Computed values

a 4-layer stack of MoS2 in AbA BcB CaC AbA stacking, sites lettered from the bottom, anions in capitals | r²SCAN+rVV10 (remark: not checked against measurements) | absolute Γ-point VBM position (referenced to the vacuum above): -5.611 eV | VBM weight on layer 1 from the bottom: 5 % | VBM weight on layer 2 from the bottom: 28 % | VBM weight on layer 3 from the bottom: 48 % | VBM weight on layer 4 from the bottom: 19 % | conduction band minimum at K relative to the top vacuum level: -4.550 eV
an antiparallel bilayer of SnSe2 on ZrSe2 in AbC BaC stacking, sites lettered from the bottom, anions in capitals, strained to a common lattice | LDA (remark: not checked against measurements) | valence band maximum with respect to the top-surface vacuum level: -5.805 eV | conduction band minimum relative to the top vacuum level: -5.544 eV
two-dimensional SnSe monolayer with the SnS-type lattice, at -1% biaxial strain, relaxed from a polar start | HSE06 on r²SCAN+rVV10 geometries (remark: not checked against measurements) | valence band maximum relative to the vacuum above (at 0.78 of the way from Γ to X): -4.634 eV | E_CBM at wave vector 0.80 × ΓY w.r.t. the vacuum above the top surface: -3.142 eV
a bilayer of WSSe (S-W-Se from the bottom) on MoSSe (Se-Mo-S from the bottom) in AbA BcB stacking, sites lettered from the bottom, anions in capitals, strained to a common lattice | r²SCAN+rVV10 (remark: not checked against measurements) | absolute Γ-point VBM position (referenced to the vacuum above): -4.833 eV | VBM weight on layer 1 from the bottom: 41 % | VBM weight on layer 2 from the bottom: 59 % | conduction band minimum at K relative to the top vacuum level: -3.886 eV | layer-resolved CBM weight (layer 1, numbered bottom to top): 100 % | layer-resolved CBM weight (layer 2, numbered bottom to top): 0.00 %
an antiparallel bilayer of SnS2 on ZrS2 in AbC AcB stacking, sites lettered from the bottom, anions in capitals, strained to a common lattice | LDA (remark: not checked against measurements) | valence band maximum with respect to the top-surface vacuum level: -6.477 eV | conduction band minimum relative to the top vacuum level: -5.504 eV
4-layer-thick WS2 sheet with the atomic-plane sequence AbA BaB AcA CaC, sites lettered from the bottom, anions in capitals | rev-vdW-DF2 with spin-orbit coupling (remark: not checked against measurements) | absolute Γ-point VBM position (referenced to the vacuum above): -5.408 eV | VBM weight on layer 1 from the bottom: 6 % | VBM weight on layer 2 from the bottom: 33 % | VBM weight on layer 3 from the bottom: 47 % | VBM weight on layer 4 from the bottom: 14 % | E_CBM at wave vector 0.53 × ΓK w.r.t. the vacuum above the top surface: -4.394 eV
5-layer stack of BN in Ab Ca Bc Cb Ba stacking, sites lettered from the bottom, anions in capitals | rev-vdW-DF2 (remark: not checked against measurements) | valence band maximum with respect to the top-surface vacuum level: -5.924 eV | conduction band minimum relative to the top vacuum level: -1.733 eV
CuInP2S6 monolayer (CuInP2S6-type), at +2% biaxial strain, relaxed from a polar start, dipole pointing up | PBEsol with spin-orbit coupling (remark: not checked against measurements) | VBM at K relative to the vacuum level above: -5.900 eV | vacuum-aligned CBM at the Gamma point (top-side vacuum reference): -4.366 eV
a 4-layer stack of InSe in AbbA BccB AbbA BaaB stacking, sites lettered from the bottom, anions in capitals | HSE06 on r²SCAN+rVV10 geometries (remark: not checked against measurements) | vacuum-aligned VBM (upper-side vacuum as zero, at 0.11 of the Γ-to-K path): -5.936 eV | VBM weight on layer 1 from the bottom: 15 % | VBM weight on layer 2 from the bottom: 36 % | VBM weight on layer 3 from the bottom: 35 % | VBM weight on layer 4 from the bottom: 14 % | vacuum-aligned CBM at the Gamma point (top-side vacuum reference): -4.424 eV
a 4-layer stack of WSe2 in AbA BaB AbA BaB stacking, sites lettered from the bottom, anions in capitals | HSE06 on r²SCAN+rVV10 geometries (remark: not checked against measurements) | absolute Γ-point VBM position (referenced to the vacuum above): -5.260 eV | VBM weight on layer 1 from the bottom: 10 % | VBM weight on layer 2 from the bottom: 40 % | VBM weight on layer 3 from the bottom: 40 % | VBM weight on layer 4 from the bottom: 10 % | E_CBM at wave vector 0.53 × ΓK w.r.t. the vacuum above the top surface: -3.616 eV
α-In2Se3-type Ga2S3 monolayer, at -2% biaxial strain, relaxed from a polar start, fourfold metal below and sixfold above | PBEsol (remark: not checked against measurements) | valence band maximum with respect to the top-surface vacuum level: -6.630 eV | conduction band minimum relative to the top vacuum level: -4.962 eV
parallel-stacked bilayer H-MoTe2 (AbA BcB), under a vertical pressure of 1 GPa, sites lettered from the bottom, anions in capitals | optB86b-vdW (remark: not checked against measurements) | valence band maximum with respect to the top-surface vacuum level: -4.944 eV | conduction band minimum relative to the top vacuum level: -4.036 eV
antiparallel HfSe2 homobilayer with the stacking sequence AbC AcB, under a vertical pressure of 8 GPa, sites lettered from the bottom, anions in capitals | LDA (remark: not checked against measurements) | valence band maximum with respect to the top-surface vacuum level: -5.469 eV | conduction band minimum relative to the top vacuum level: -5.259 eV
bilayer α-In2Se3 with oppositely polarized layers (tetrahedral sides outward) in AbBcA BaCcB registry, under a vertical pressure of 0.5 GPa, sites lettered from the bottom, anions in capitals | HSE06 on r²SCAN+rVV10 geometries (remark: not checked against measurements; a layer's own planes slip at some shifts, so it may keep its form only by symmetry) | VB maximum at 0.33 of the Γ-to-M segment (upper vacuum level set to zero): -5.484 eV | VBM weight on layer 1 from the bottom: 54 % | VBM weight on layer 2 from the bottom: 46 % | vacuum-aligned CBM at the Gamma point (top-side vacuum reference): -4.126 eV | layer-resolved CBM weight (layer 1, numbered bottom to top): 49 % | layer-resolved CBM weight (layer 2, numbered bottom to top): 51 %
bilayer of MoSSe (S-Mo-Se from the bottom) on MoSSe (Se-Mo-S from the bottom) in AbA BaB stacking, sites lettered from the bottom, anions in capitals | rev-vdW-DF2 with spin-orbit coupling (remark: not checked against measurements) | absolute Γ-point VBM position (referenced to the vacuum above): -4.888 eV | VBM weight on layer 1 from the bottom: 50 % | VBM weight on layer 2 from the bottom: 50 % | E_CBM at wave vector 0.52 × ΓK w.r.t. the vacuum above the top surface: -3.934 eV | layer-resolved CBM weight (layer 1, numbered bottom to top): 50 % | layer-resolved CBM weight (layer 2, numbered bottom to top): 50 %
two-dimensional SnTe monolayer with the SnS-type lattice, at +4% biaxial strain, relaxed from a polar start | PBEsol (remark: not checked against measurements) | valence band maximum with respect to the top-surface vacuum level: -4.518 eV | conduction band minimum relative to the top vacuum level: -3.650 eV
WS2/Al2Se3 heterobilayer with polar α-In2Se3-type Al2Se3, 2×2 on √3×√3 cells, rotated by 30°, the polar layer strained to fit, the polar layer's dipole away from WS2, which lies on its sixfold side | HSE06 on r²SCAN+rVV10 geometries (remark: not checked against measurements) | valence band maximum relative to the vacuum above (at K in the supercell's folded zone): -6.126 eV | VBM weight on layer 1 from the bottom: 0.00 % | VBM weight on layer 2 from the bottom: 100 % | conduction band minimum relative to the vacuum above (at M in the supercell's folded zone): -4.715 eV | layer-resolved CBM weight (layer 1, numbered bottom to top): 99 % | layer-resolved CBM weight (layer 2, numbered bottom to top): 1 %
heterostructure of GaSe-type monolayer GaTe on polar monolayer α-In2Se3, 1×1 on 1×1 cells, the polar layer strained to fit, the polar layer's dipole away from GaSe-type GaTe, which lies on its sixfold side | r²SCAN+rVV10 (remark: not checked against measurements) | vacuum-aligned VBM (upper-side vacuum as zero, at 0.23 of the Γ-to-K path): -5.400 eV | VBM weight on layer 1 from the bottom: 12 % | VBM weight on layer 2 from the bottom: 88 % | vacuum-aligned CBM at the Gamma point (top-side vacuum reference): -5.104 eV | layer-resolved CBM weight (layer 1, numbered bottom to top): 72 % | layer-resolved CBM weight (layer 2, numbered bottom to top): 28 %
a bilayer of PtSSe (S-Pt-Se from the bottom) on H-MoTe2 in AbA BcA stacking, sites lettered from the bottom, anions in capitals, strained to a common lattice | rev-vdW-DF2 with spin-orbit coupling (remark: not checked against measurements) | vacuum-aligned VBM (upper-side vacuum as zero, at 0.17 of the Γ-to-K path): -4.807 eV | VBM weight on layer 1 from the bottom: 67 % | VBM weight on layer 2 from the bottom: 33 % | E_CBM at wave vector 0.77 × ΓK w.r.t. the vacuum above the top surface: -4.363 eV | layer-resolved CBM weight (layer 1, numbered bottom to top): 12 % | layer-resolved CBM weight (layer 2, numbered bottom to top): 88 %
a parallel bilayer of PtSe2 on HfS2 in AbC BcA stacking, sites lettered from the bottom, anions in capitals, strained to a common lattice | rev-vdW-DF2 with spin-orbit coupling (remark: not checked against measurements) | absolute Γ-point VBM position (referenced to the vacuum above): -5.556 eV | VBM weight on layer 1 from the bottom: 0.00 % | VBM weight on layer 2 from the bottom: 100 % | M-valley conduction band edge E_c relative to the vacuum level on the upper side: -5.253 eV | layer-resolved CBM weight (layer 1, numbered bottom to top): 99 % | layer-resolved CBM weight (layer 2, numbered bottom to top): 1 %
antiparallel bilayer of SnS2 on H-MoTe2 in AbA CbA stacking, sites lettered from the bottom, anions in capitals, strained to a common lattice | rev-vdW-DF2 (remark: not checked against measurements) | valence band maximum with respect to the top-surface vacuum level: -5.422 eV | conduction band minimum relative to the top vacuum level: -5.264 eV
3-layer stack of GaSe in AbbA BaaB AbbA stacking, sites lettered from the bottom, anions in capitals | rev-vdW-DF2 with spin-orbit coupling (remark: not checked against measurements) | vacuum-aligned VBM (upper-side vacuum as zero, at 0.11 of the Γ-to-K path): -5.506 eV | VBM weight on layer 1 from the bottom: 26 % | VBM weight on layer 2 from the bottom: 48 % | VBM weight on layer 3 from the bottom: 26 % | vacuum-aligned CBM at the Gamma point (top-side vacuum reference): -4.359 eV | layer-resolved CBM weight (layer 1, numbered bottom to top): 31 %
monolayer MoSe2 on a polar monolayer of α-In2Se3-type In2S3, 2×2 on √3×√3 cells, rotated by 30°, the polar layer strained to fit, the polar layer's dipole away from MoSe2, which lies on its sixfold side | HSE06 on r²SCAN+rVV10 geometries (remark: not checked against measurements) | valence band maximum relative to the vacuum above (at K in the supercell's folded zone): -5.732 eV | VBM weight on layer 1 from the bottom: 0.00 % | VBM weight on layer 2 from the bottom: 100 % | conduction band minimum at the supercell Γ point relative to the vacuum level above: -5.392 eV | layer-resolved CBM weight (layer 1, numbered bottom to top): 92 % | layer-resolved CBM weight (layer 2, numbered bottom to top): 8 %
parallel bilayer of WSi2N4 on MoSi2N4 in AbBcBbA CaAbAaC stacking, sites lettered from the bottom, anions in capitals, strained to a common lattice | r²SCAN+rVV10 (remark: not checked against measurements) | absolute Γ-point VBM position (referenced to the vacuum above): -5.225 eV | VBM weight on layer 1 from the bottom: 2 % | VBM weight on layer 2 from the bottom: 98 % | conduction band minimum at K relative to the top vacuum level: -3.700 eV | layer-resolved CBM weight (layer 1, numbered bottom to top): 100 % | layer-resolved CBM weight (layer 2, numbered bottom to top): 0.00 %
single-layer MoSe2 on CaC sites between a lower WSe2 layer on AbA sites and an upper WSe2 layer on AcA sites, sites lettered from the bottom, anions in capitals, strained to a common lattice | rev-vdW-DF2 (remark: not checked against measurements) | valence band maximum with respect to the top-surface vacuum level: -5.184 eV | conduction band minimum relative to the top vacuum level: -4.116 eV
antiparallel ZrSe2 homobilayer with the stacking sequence AbC AcB, under a vertical pressure of 2 GPa, sites lettered from the bottom, anions in capitals | rev-vdW-DF2 (remark: not checked against measurements) | valence band maximum with respect to the top-surface vacuum level: -5.656 eV | conduction band minimum relative to the top vacuum level: -5.321 eV
a bilayer of α-In2Se3-type Ga2Se3 (fourfold side down) in AbBcA CaAbC stacking, sites lettered from the bottom, anions in capitals | HSE06 on r²SCAN+rVV10 geometries (remark: not checked against measurements) | VB maximum at 0.32 of the Γ-to-M segment (upper vacuum level set to zero): -6.628 eV | VBM weight on layer 1 from the bottom: 0.00 % | VBM weight on layer 2 from the bottom: 100 % | vacuum-aligned CBM at the Gamma point (top-side vacuum reference): -6.038 eV | layer-resolved CBM weight (layer 1, numbered bottom to top): 96 % | layer-resolved CBM weight (layer 2, numbered bottom to top): 4 %
bilayer of H-MoSTe (S-Mo-Te from the bottom) on MoSe2 in AbA BcB stacking, sites lettered from the bottom, anions in capitals, strained to a common lattice | HSE06 on r²SCAN+rVV10 geometries (remark: not checked against measurements) | absolute Γ-point VBM position (referenced to the vacuum above): -4.012 eV | VBM weight on layer 1 from the bottom: 56 % | VBM weight on layer 2 from the bottom: 44 % | E_CBM at wave vector 0.56 × ΓK w.r.t. the vacuum above the top surface: -3.131 eV | layer-resolved CBM weight (layer 1, numbered bottom to top): 2 % | layer-resolved CBM weight (layer 2, numbered bottom to top): 98 %
bilayer of α-In2Se3-type In2S3 (fourfold side down) in AbBcA BaAcB stacking, sites lettered from the bottom, anions in capitals | r²SCAN+rVV10 (remark: not checked against measurements; rough, as the gap is nearly or fully closed; a layer's own planes slip at some shifts, so it may keep its form only by symmetry) | VB maximum at 0.25 of the Γ-to-M segment (upper vacuum level set to zero): -7.410 eV | VBM weight on layer 1 from the bottom: 0.00 % | VBM weight on layer 2 from the bottom: 100 % | vacuum-aligned CBM at the Gamma point (top-side vacuum reference): -7.312 eV | layer-resolved CBM weight (layer 1, numbered bottom to top): 96 % | layer-resolved CBM weight (layer 2, numbered bottom to top): 4 %
single-layer SnS with the SnS structure, at -2% biaxial strain, relaxed from a polar start | LDA (remark: not checked against measurements; it has no polar well) | valence band maximum with respect to the top-surface vacuum level: -4.628 eV | conduction band minimum relative to the top vacuum level: -3.544 eV
AbA BaB AbA-stacked MoS2/WS2/MoS2 heterotrilayer, sites lettered from the bottom, anions in capitals, strained to a common lattice | rev-vdW-DF2 (remark: not checked against measurements) | valence band maximum with respect to the top-surface vacuum level: -5.527 eV | conduction band minimum relative to the top vacuum level: -4.449 eV
a bilayer of GaSe-type Ga2SSe (Se-Ga-Ga-S from the bottom) on H-MoTe2 in AbA BccB stacking, sites lettered from the bottom, anions in capitals, strained to a common lattice | optB86b-vdW (remark: not checked against measurements) | valence band maximum with respect to the top-surface vacuum level: -5.396 eV | conduction band minimum relative to the top vacuum level: -4.407 eV